First-principles data

m-ZrO2, (Cl_O + Sr_Zr) complex by HSE06 (remark: Cl_O–Sr_Zr(+1) is lower with its parts further apart) → net spin moment (charge +1) 0 μB
wurtzite BeO (No. 186), (Li_Be + Li_Be) complex by HSE06 → net spin moment (charge 0) 0 μB
α-quartz GeO2 (P3121), F on O's site next to P on Ge's site by HSE06 → net spin moment (charge +2) 0 μB
cubic BAs (No. 216), (Be_B + C_As) complex by HSE06 → net spin moment (charge 0) 0 μB